We ran r²SCAN+rVV10 with HSE06 band edges on CaMg$_{2}$Sb$_{2}$ (0001) [P-3m1] deposited on silicon (111) [Fd-3m], lattice match 2 and found that its valence band offset of CaMg$_{2}$Sb$_{2}$ with respect to Si is 0.456 eV and its conduction band offset of CaMg$_{2}$Sb$_{2}$ with respect to Si is 0.514 eV.

When CaMg$_{2}$Bi$_{2}$ (0001) [P-3m1] deposited on molybdenum diselenide (0001) [P6$_{3}$/mmc] is calculated with r²SCAN+rVV10 with HSE06 band edges, the valence band offset of CaMg$_{2}$Bi$_{2}$ with respect to MoSe$_{2}$ is 1.39 eV and the conduction band offset of CaMg$_{2}$Bi$_{2}$ with respect to MoSe$_{2}$ is 0.562 eV.

We ran r²SCAN+rVV10 with HSE06 band edges on KDyS$_{2}$ (0001) [R-3m] deposited on SiC$_{2}$N$_{4}$ (100) [Pn-3m] (remark: 4f levels left out) and found that its valence band offset of KDyS$_{2}$ with respect to SiC$_{2}$N$_{4}$ is 3.18 eV and its conduction band offset of KDyS$_{2}$ with respect to SiC$_{2}$N$_{4}$ is 0.780 eV.

We ran r²SCAN+rVV10 with HSE06 band edges on silica (01-11) [P3$_{2}$21] deposited on Li$_{2}$AgSb (110) [F-43m] and found that its valence band offset of SiO$_{2}$ with respect to Li$_{2}$AgSb is -5.40 eV and its conduction band offset of SiO$_{2}$ with respect to Li$_{2}$AgSb is 1.80 eV.

When titanium cobalt antimonide (110) [F-43m] deposited on boron (11-20) [R-3m] is calculated with r²SCAN+rVV10 with HSE06 band edges, the valence band offset of TiCoSb with respect to B is -0.766 eV and the conduction band offset of TiCoSb with respect to B is -1.42 eV.

We ran r²SCAN+rVV10 with HSE06 band edges on RbErO$_{2}$ (0001) [R-3m] deposited on strontium yttrium oxide (100) [Pnma] (remark: 4f levels left out) and found that its valence band offset of RbErO$_{2}$ with respect to SrY$_{2}$O$_{4}$ is 0.109 eV and its conduction band offset of RbErO$_{2}$ with respect to SrY$_{2}$O$_{4}$ is -0.103 eV.

When zinc orthostannate (001) [Imma] [spinel (100)] deposited on potassium bromide (110) [Fm-3m] is calculated with r²SCAN+rVV10 with HSE06 band edges, the valence band offset of Zn$_{2}$SnO$_{4}$ with respect to KBr is 0.307 eV and the conduction band offset of Zn$_{2}$SnO$_{4}$ with respect to KBr is -2.39 eV.

We ran r²SCAN+rVV10 with HSE06 band edges on bismuth oxide (010) [P2$_{1}$/c] deposited on tin dioxide (101) [P4$_{2}$/mnm] and found that its valence band offset of Bi$_{2}$O$_{3}$ with respect to SnO$_{2}$ is 1.71 eV and its conduction band offset of Bi$_{2}$O$_{3}$ with respect to SnO$_{2}$ is 1.92 eV.

When lanthanum oxide (0001) [P-3m1] deposited on La$_{3}$TaO$_{7}$ (110) [Cmcm] is calculated with r²SCAN+rVV10 with HSE06 band edges, the valence band offset of La$_{2}$O$_{3}$ with respect to La$_{3}$TaO$_{7}$ is -0.484 eV and the conduction band offset of La$_{2}$O$_{3}$ with respect to La$_{3}$TaO$_{7}$ is -0.138 eV.

We ran r²SCAN+rVV10 with HSE06 band edges on calcium telluride (100) [Fm-3m] deposited on CaMg$_{2}$Sb$_{2}$ (10-11) [P-3m1] and found that its valence band offset of CaTe with respect to CaMg$_{2}$Sb$_{2}$ is -1.07 eV and its conduction band offset of CaTe with respect to CaMg$_{2}$Sb$_{2}$ is -0.218 eV.

We ran r²SCAN+rVV10 with HSE06 band edges on selenium (10-10) [P3$_{1}$21] deposited on copper indium sulfide (110) [I-42d], lattice match 3 and found that its valence band offset of Se with respect to CuInS$_{2}$ is -0.00474 eV and its conduction band offset of Se with respect to CuInS$_{2}$ is 0.382 eV.

When dicalcium stannide (100) [Pnma] deposited on strontium selenide (100) [Fm-3m] is calculated with r²SCAN+rVV10 with HSE06 band edges, the valence band offset of Ca$_{2}$Sn with respect to SrSe is 2.75 eV and the conduction band offset of Ca$_{2}$Sn with respect to SrSe is 0.186 eV.

When Ba$_{3}$P$_{14}$ (010) [P2$_{1}$/c] deposited on RbHgF$_{3}$ (100) [Pm-3m] is calculated with r²SCAN+rVV10 with HSE06 band edges, the valence band offset of Ba$_{3}$P$_{14}$ with respect to RbHgF$_{3}$ is 1.33 eV and the conduction band offset of Ba$_{3}$P$_{14}$ with respect to RbHgF$_{3}$ is 1.54 eV.

We ran r²SCAN+rVV10 with HSE06 band edges on rubidium sulfide (110) [Fm-3m] deposited on strontium titanate (110) [Pm-3m] and found that its valence band offset of Rb$_{2}$S with respect to SrTiO$_{3}$ is 0.907 eV and its conduction band offset of Rb$_{2}$S with respect to SrTiO$_{3}$ is 0.531 eV.

We ran r²SCAN+rVV10 with HSE06 band edges on R3m BaTiO3(11-20) on Fm-3m CaF2(110) and found that its valence band offset of BaTiO$_{3}$ with respect to CaF$_{2}$ is 2.94 eV and its conduction band offset of BaTiO$_{3}$ with respect to CaF$_{2}$ is -2.89 eV.

We ran r²SCAN+rVV10 with HSE06 band edges on disilicon dinitride oxide (110) [Cmc2$_{1}$] deposited on lanthanum oxysulfide (0001) [P-3m1] and found that its valence band offset of Si$_{2}$N$_{2}$O with respect to La$_{2}$O$_{2}$S is -0.0762 eV and its conduction band offset of Si$_{2}$N$_{2}$O with respect to La$_{2}$O$_{2}$S is 2.49 eV.

We ran r²SCAN+rVV10 with HSE06 band edges on germanium telluride (100) [Fm-3m] deposited on lithium phosphide (0001) [P6$_{3}$/mmc], lattice match 4 and found that its valence band offset of GeTe with respect to Li$_{3}$P is 0.308 eV and its conduction band offset of GeTe with respect to Li$_{3}$P is -0.695 eV.

When P21/m ZrSe3(001) on Pnma CaZrO3(010) is calculated with r²SCAN+rVV10 with HSE06 band edges, the valence band offset of ZrSe$_{3}$ with respect to CaZrO$_{3}$ is 1.03 eV and the conduction band offset of ZrSe$_{3}$ with respect to CaZrO$_{3}$ is -3.66 eV.

When thallium bismuth telluride (10-14) [R-3m] deposited on tin dioxide (100) [P4$_{2}$/mnm] is calculated with r²SCAN+rVV10 with HSE06 band edges, the valence band offset of TlBiTe$_{2}$ with respect to SnO$_{2}$ is 2.73 eV and the conduction band offset of TlBiTe$_{2}$ with respect to SnO$_{2}$ is 0.0773 eV.

When SnF$_{3}$ (100) [Fm-3m] deposited on SmSF (001) [P4/nmm] is calculated with r²SCAN+rVV10 with HSE06 band edges (remark: 4f levels left out), the valence band offset of SnF$_{3}$ with respect to SmSF is -0.835 eV and the conduction band offset of SnF$_{3}$ with respect to SmSF is 1.10 eV.

When P-3m1 Cs2PtC2(10-10) on Cmcm Ta3N5(110) is calculated with r²SCAN+rVV10 with HSE06 band edges, the valence band offset of Cs$_{2}$PtC$_{2}$ with respect to Ta$_{3}$N$_{5}$ is 2.26 eV and the conduction band offset of Cs$_{2}$PtC$_{2}$ with respect to Ta$_{3}$N$_{5}$ is 1.54 eV.

We ran r²SCAN+rVV10 with HSE06 band edges on F-43m ZnSe(110) on F-43m HoNiSb(110) (remark: 4f levels left out) and found that its valence band offset of ZnSe with respect to HoNiSb is -1.15 eV and its conduction band offset of ZnSe with respect to HoNiSb is 0.782 eV.

We ran r²SCAN+rVV10 with HSE06 band edges on strontium titanate (110) [Pm-3m] deposited on barium titanate (110) [P4mm], lattice match 2 and found that its valence band offset of SrTiO$_{3}$ with respect to BaTiO$_{3}$ is 0.0265 eV and its conduction band offset of SrTiO$_{3}$ with respect to BaTiO$_{3}$ is 0.0776 eV. Experiment gives the interface of SrTiO3 with BaTiO3 a valence band offset of 0 eV (in size).

We ran r²SCAN+rVV10 with HSE06 band edges on P-43m Cu3TaSe4(110) on I-42d CuInS2(110) and found that its valence band offset of Cu$_{3}$TaSe$_{4}$ with respect to CuInS$_{2}$ is 0.277 eV and its conduction band offset of Cu$_{3}$TaSe$_{4}$ with respect to CuInS$_{2}$ is 1.48 eV.

We ran r²SCAN+rVV10 with HSE06 band edges on zirconia (100) [P4$_{2}$/nmc] deposited on Ba$_{2}$HfS$_{4}$ (001) [I4/mmm], lattice match 2 and found that its valence band offset of ZrO$_{2}$ with respect to Ba$_{2}$HfS$_{4}$ is -2.02 eV and its conduction band offset of ZrO$_{2}$ with respect to Ba$_{2}$HfS$_{4}$ is 2.05 eV.

We ran r²SCAN+rVV10 with HSE06 band edges on KPrS$_{2}$ (10-14) [R-3m] deposited on Bi$_{2}$OS$_{2}$ (001) [P4/nmm] (remark: 4f levels left out) and found that its valence band offset of KPrS$_{2}$ with respect to Bi$_{2}$OS$_{2}$ is -0.162 eV and its conduction band offset of KPrS$_{2}$ with respect to Bi$_{2}$OS$_{2}$ is 1.97 eV.

We ran r²SCAN+rVV10 with HSE06 band edges on Pa-3 MgTe2(100) on Fm-3m Rb2SnCl6(100) and found that its valence band offset of MgTe$_{2}$ with respect to Rb$_{2}$SnCl$_{6}$ is 2.60 eV and its conduction band offset of MgTe$_{2}$ with respect to Rb$_{2}$SnCl$_{6}$ is 0.566 eV.

When aluminum niobate (001) [C2/m] deposited on lithium iodide (111) [Fm-3m] is calculated with r²SCAN+rVV10 with HSE06 band edges, the valence band offset of AlNbO$_{4}$ with respect to LiI is -3.64 eV and the conduction band offset of AlNbO$_{4}$ with respect to LiI is -3.49 eV.

When Cu$_{2}$HgGeS$_{4}$ (110) [I-42m] deposited on lanthanum aluminate (11-20) [R-3c], lattice match 2 is calculated with r²SCAN+rVV10 with HSE06 band edges, the valence band offset of Cu$_{2}$HgGeS$_{4}$ with respect to LaAlO$_{3}$ is 1.44 eV and the conduction band offset of Cu$_{2}$HgGeS$_{4}$ with respect to LaAlO$_{3}$ is -2.72 eV.

We ran r²SCAN+rVV10 with HSE06 band edges on P212121 BaSiO3(001) on R-3m Sb2Te3(0001) and found that its valence band offset of BaSiO$_{3}$ with respect to Sb$_{2}$Te$_{3}$ is -1.96 eV and its conduction band offset of BaSiO$_{3}$ with respect to Sb$_{2}$Te$_{3}$ is 4.29 eV.

We ran r²SCAN+rVV10 with HSE06 band edges on arsenic telluride (001) [C2/m] deposited on antimony telluride (0001) [R-3m] and found that its valence band offset of As$_{2}$Te$_{3}$ with respect to Sb$_{2}$Te$_{3}$ is 0.0617 eV and its conduction band offset of As$_{2}$Te$_{3}$ with respect to Sb$_{2}$Te$_{3}$ is 0.515 eV.

When dysprosium oxide (110) [Ia-3] deposited on silicon (110) [Fd-3m] is calculated with r²SCAN+rVV10 with HSE06 band edges (remark: 4f levels left out), the valence band offset of Dy$_{2}$O$_{3}$ with respect to Si is -3.74 eV and the conduction band offset of Dy$_{2}$O$_{3}$ with respect to Si is 0.632 eV.